Computed values

Al2AsSe5 in P21/c, without spin polarization
functional: r2SCAN+rVV10
formation energy per atom: -0.61 eV per atom

LaF in P42/mmc
functional: DFT (r2SCAN)
highest magnetic moment on any atom: 0.05 μB
μ_0M_s: 0.07 T
magnitude of the spin polarisation of the Fermi-level density of states: 7 %

Hg2Te in Cmcm
functional: r2SCAN+rVV10
computed band gap: 0.16 eV

Ag2ScCl7 in P-1
functional: r2SCAN+rVV10
cell volume per atom: 25.0 Å^3/atom

Ag2CuSbO4 in P-1
functional: r2SCAN+rVV10
formation energy per atom: -0.76 eV per atom

rutile MnO2
functional: LDA+U, by the generalised Bloch theorem
spin-spiral energy gain over the lowest collinear state from the generalized Bloch theorem: 1.5 meV per magnetic atom
spin-spiral period from the generalized Bloch theorem: 12 angstrom

CoNi3 in P63/mmc
functional: DFT (PBEsol)
density: 9.37 g/cm^3
electronic density of states at the Fermi level N(EF): 1.67 per eV per atom

NiSb2Te5 in I4/mmm
functional: r2SCAN+rVV10
formation energy per atom: 0.05 eV per atom